- non-crystalline Al<sub>2</sub>O<sub>3</sub> layer over a non-crystalline InGaZn<sub>4</sub>O<sub>7</sub> underlayer, O atom (bonded to 2 Al at 1.77 to 1.88 Å and 1 Ga at 1.85 Å; 4.7 Å from the defect's centre; 0.5 Å into the amorphous Al2O3 from the interface) at an O vacancy (charge 0; 1.4 Å into the amorphous InGaZn4O7 from the interface) in a stack: DFT-HSE06 (remark: one small model of the interface) intrinsic-atomic-orbital (IAO) charge of O (ground state) -0.85 e
- bimolecular surface step RuF4(ad) + Al(CH3CH(CH2)CH3)3F(ad) → Ru(CH3CH(CH2)CH3)F4(ad) + Al(CH3CH(CH2)CH3)2F(ad) on the Al/Ru-terminated (110) facet of RuAl: RPBE//rev-vdW-DF2 (remark: the barrier may be too low, as DFT didn't follow the whole path) activation barrier from the separately adsorbed reactants 0.74 eV
- amorphous InGaZnO4, Zn atom (neighbours O at 1.96, 2.03, 2.05 and 2.25 Å; H at 1.77 Å; nearest metal In at 2.95 Å; 1.77 Å from the defect) at an O vacancy holding one H (charge -1; as H on metal; the missing O was bonded to 2 In, 1 Ga and 1 Zn; nearest metals In at 1.8 Å, Zn at 1.9 Å, Ga at 2.3 Å, In at 2.6 Å and Zn at 3.0 Å): HSE06 ΔSCF on r²SCAN geometries (remark: not checked against measurements; a learned potential made the glass; it may ionize in a larger cell; metals trap two of the electrons, and in HSE06 such forms are almost never as stable as charge +1; without the cell's charged background, about 0.2 eV higher per unit of positive charge) core-level Zn 2p binding-energy shift (relative to its element's mean in the defect-free film) -0.55 eV
- first intermediate in the aqueous cleavage of the Si-H bond of Si(OH)-H on an edge of a ten-atom cage cut from silicon and capped with H, as on a (100) face (a cluster model of silicon) by water (helped by NH3), 3 further explicit waters, etchant at 1 mol/L, associative path; at this point: adduct: B3LYP-D4/C-PCM Si-H distance (bond to the leaving group) 1.497 Å
- MgZnSe<sub>2</sub> (space group No. 115), Mg-site Ru (RuMg), ordered phase of the alloy: DD-RSH-CAM zero phonon line (electron capture at charge +1) 2.69 eV, relaxation energy (electron capture at charge +1) 0.29 eV, mean phonon energy (electron capture at charge +1) 28 meV, lower bound on the Huang Rhys factor (electron capture at charge +1) 10.5, classical barrier to nonradiative capture (electron capture at charge +1) 5.01 eV, emission peak if radiative (electron capture at charge +1) 2.40 eV
- single interstitial Pd atom in a-W<sub>2</sub>C, atom relaxed after insertion at the largest voids, unweighted mean over sites: DFT-r2SCAN (remark: a learned potential made the glass) Bader charge of Pd (at the easiest hop's saddle) -0.48 e, Bader volume of Pd (at the easiest hop's saddle) 16.2 Å³, magnetic moment of Pd (at the easiest hop's saddle) 0 μB, distance from Pd to its nearest atom (at the easiest hop's saddle) 2.25 Å
- adsorbed Al(CH<sub>3</sub>)Cl<sub>2</sub> on Rh(100): optB88-vdW//rev-vdW-DF2 (remark: the same calculation in rev-vdW-DF2 missed its lab check; some starts fell apart, so it may be short-lived) adsorption energy (negative if bound) -2.33 eV, formation energy (against Al(s), CH4(g), HCl(g) and H2(g)) -4.11 eV
- gas-phase protolysis Ni(CH2CHCH2)Cp + PH3 → Ni(CH2CHCH2)(PH2) + CpH: transition-state theory with Eckart tunneling on ωB97M-V//ωB97X-D3(BJ) (remark: this method missed its lab check on rates) log10 of the reaction probability per collision (100 °C, high-pressure limit) -19.4, log10 of the reaction probability per collision (200 °C, high-pressure limit) -16.3, log10 of the reaction probability per collision (300 °C, high-pressure limit) -14.2, log10 of the reaction probability per collision (400 °C, high-pressure limit) -12.7
- zinc-blende GaAs, Si–Ga defect pair (SiAs–GaAs), charge +1, spin 1, about Cs symmetry, nucleus: Ga with 3 As at 2.43 to 2.46 Å and 1 Ga at 2.58 Å, 2.58 Å from the atom with the most spin: r²SCAN on HSE06 geometries (remark: the ground state is unsure; the isotropic part lacks core polarization; in a test radical the isotropic part was over 25% off the all-electron value) isotropic ⁶⁹Ga hyperfine coupling a 40.8 MHz, axial ⁶⁹Ga hyperfine coupling b (A∥ = a + 2b) 21.6 MHz
- single interstitial Ir atom in a-GeSe<sub>2</sub>, q = +2, average of the lowest-energy sites of the cells: DFT-r2SCAN (remark: a learned potential made the glass; the guest binds to a flaw of the glass in some cells) Bader charge of Ir 0.01 e, net spin moment 1 μB
- atomic carbon on Mo(111), 1.9 C/nm², most stable site: rev-vdW-DF2 vibrational frequency of C in the fixed host (lowest of three modes) 357 cm⁻¹, vibrational frequency of C in the fixed host (middle of three modes) 483 cm⁻¹, vibrational frequency of C in the fixed host (highest of three modes) 499 cm⁻¹
- O-deficient, Zn-doped monoclinic Hf<sub>0.5</sub>Zr<sub>0.5</sub>O<sub>2</sub> (P21/c), 3.12% of cation sites holding Zn and 1.56% of O sites empty for charge neutrality, lattice-matched to the polar phase's (001) plane under 0% biaxial strain, own minimum-energy orientation, cation disorder from a single Zr<sub>16</sub>Hf<sub>15</sub>ZnO<sub>63</sub> SQS: DFT (LDA) (remark: not checked against measurements) energy relative to the polar Pca21 film -37.1 meV per formula unit
- wurtzite GaN, Mg–F defect pair (MgGa–FN), charge 0, spin 1/2, about C1 symmetry, nucleus: Ga with 4 N at 1.94 to 1.95 Å, 3.15 Å from the atom with the most spin: PBEsol on HSE06 geometries (remark: this charge is never the stable one) quadrupole coupling eQVzz/h of ⁶⁹Ga -3.64 MHz, net spin on the atom (in its Voronoi cell) 0.010 electrons
- HfSiO4 (space group I41/amd), Bi on Hf's site, net spin 1 μB at charge 0 and 0 μB at charge -1: DFT-HSE06 (remark: such values missed their lab check) emission width at 0 K (electron capture at charge 0) 0.61 eV, emission width at 0 K (hole capture at charge -1) 0.55 eV
- monoclinic ZrO2 (space group P21/c), F on O's site next to Ti on Zr's site, charge -1, spin 1, on the O site with 3 Zr at a mean 2.09 Å, about C1 symmetry, nucleus: Zr with 7 O at 2.09 to 2.27 Å, 3.28 Å from the atom with the most spin: r²SCAN on HSE06 geometries (remark: hardly checked against measurements for such a metal; the isotropic part is numerically unsure by about 3 MHz; the isotropic part lacks core polarization; in a test radical the isotropic part was over 25% off the all-electron value) isotropic ⁹¹Zr hyperfine coupling a 2.44 MHz
- amorphous Si<sub>3</sub>N<sub>4</sub> bearing NH<sub>2</sub> and NH, reconstructed and then loaded with 6.9 HF per square nanometre, recoil ejection of SiF2 from the surface, outward-normal kick to SiF<sub>2</sub> (2× Si-N surface bonds, Si at −3.41 Å relative to the highest atom), 1.16 nm² cell area, 0 K, one trajectory, 14.59 eV recoil, fragment comprising the kicked atoms and ligands that remained bound to them, less any that dissociated: r²SCAN molecular dynamics (remark: a learned potential made the glass) force pulling the departing fragment back (at 8.26 fs) 7.24 eV/Å, force pulling the departing fragment back (at 17.06 fs) 7.91 eV/Å, force pulling the departing fragment back (at 29.06 fs) 6.93 eV/Å, force pulling the departing fragment back (at 47.06 fs) 5.17 eV/Å, force pulling the departing fragment back (at 79.44 fs) 0.41 eV/Å, force pulling the departing fragment back (at 120.56 fs) -0.30 eV/Å
- SiH<sub>3</sub>N(CH<sub>3</sub>)<sub>2</sub>(ads) on Mo<sub>3</sub>Si(110) (Si-term., 3.7 N(CH<sub>3</sub>)<sub>2</sub>/nm² preadsorbed), simulation cell of 1.35 nm² in the surface plane: rev-vdW-DF2 (remark: the layer rearranges into a higher form than its reference, and a lower one may exist; the search may have missed a lower arrangement of the layer) shortest bond from adsorbate Si to surface Mo 2.60 Å, shortest bond from adsorbate Si to surface Si 2.69 Å, shortest bond from adsorbate H to surface Mo 1.81 Å, C-N bond length within the adsorbate 1.46 Å, N-Si bond length within the adsorbate 1.77 Å, longest Si-H bond length within the adsorbate 1.72 Å
- ZrSiO4 (space group I41/amd), La on Zr's site, charge 0, spin 1/2, about C1 symmetry, nucleus: Si with 4 O at 1.61 to 1.66 Å, 2.86 Å from the atom with the most spin: DFT-HSE06 (remark: the defect's images may have set the spin's place; the isotropic part lacks core polarization) isotropic ²⁹Si hyperfine coupling a 12.8 MHz, axial ²⁹Si hyperfine coupling b (A∥ = a + 2b) -0.55 MHz
- bare (110)-oriented tungsten surface, C atom (in C2H6N; bonded to 3 H and N; one of 2 alike) of the adsorbed product of the step Hf(NMe2)4 → Hf(NMe2)3* + NMe2*, adsorbed at a surface density of 0.88 × 10¹⁴ per cm²: RPBE ΔSCF on r²SCAN+rVV10 geometries (remark: not checked against measurements; the product may have lower forms) core-level C 1s binding-energy shift (relative to C bonded to 3 H and N in gaseous Hf(NMe2)4, a mean over 8 such atoms, after adding the adsorbate-free surface's work function) -0.85 eV
- α-Al<sub>2</sub>O<sub>3</sub> (space group No. 167), Cu–Ga defect pair (Cu<sub>i</sub>–Ga<sub>Al</sub>), charge +2, spin 1/2, about C1 symmetry, nucleus: O with 1 Cu at 1.90 Å, 3 Al at 1.90 to 2.09 Å and 1 Ga at 2.17 Å, 1.9 Å from the atom with the most spin: DFT-HSE06 principal ¹⁷O hyperfine value (smallest in size) -21.2 MHz, principal ¹⁷O hyperfine value (middle in size) -21.3 MHz, principal ¹⁷O hyperfine value (largest in size) -72.8 MHz, core-polarization part of the isotropic ¹⁷O hyperfine coupling 13.3 MHz
- reaction 3 Cu(s) + Al(CH3)3(g) → Cu3Al(s) + 3/4 C(s) + 9/4 CH4(g): optB88-vdW//rev-vdW-DF2 (remark: this method missed its lab check, putting depositions too far uphill) electronic reaction energy -1.83 eV, reaction free energy with each gas at 1 bar (200 °C) -2.18 eV, reaction free energy with each gas at 1 bar (300 °C) -2.25 eV, reaction free energy with each gas at 1 bar (400 °C) -2.32 eV
- Ti<sub>2</sub>N (space group No. 136), La diffusion by exchange with a vacancy, occupying the Ti lattice site, associated with a missing Ti atom: PBEsol on r²SCAN geometries (remark: not checked against measurements; the host rearranges differently round the pair and the lone vacancy) solute-vacancy binding energy (positive if they attract) 1.98 eV
- amorphous Ga-Zn oxide (Ga:Zn = 2:1), Zn atom (bonded to 5 O at 1.95 to 2.45 Å), defect-free, quenched sample 6: HSE06 on r²SCAN geometries (remark: such values missed their lab check; a learned potential made the glass) quadrupole coupling C_Q of ⁶⁷Zn 25.8 MHz
- Cl dopant at the O site of amorphous In-Ga-O with cation ratio In:Ga = 1:5, mean over sites, E<sub>F</sub> = E<sub>c</sub>, versus ½Cl<sub>2</sub> and ½O<sub>2</sub>: DD-PBE0 (remark: a learned potential made the glass; not checked against measurements) formation energy (charge +1) 2.96 eV